Compound, Space group, Theory, Theoretical band gap [eV], expt.
BN, No. 194, DFT-HSE06, 5.62, band gap = 6.0 eV (hexagonal)
ClScSe, No. 59, DFT-HSE06, 2.21, -